DFT results

r2SCAN gives Ba₂CaGa₃Sn₄ (space group P4̄m2) a mean Bader charge (Ba) of 1.25 e, a mean Bader charge (Ca) of 1.32 e, a mean Bader charge (Ga) of -0.33 e and a mean Bader charge (Sn) of -0.71 e.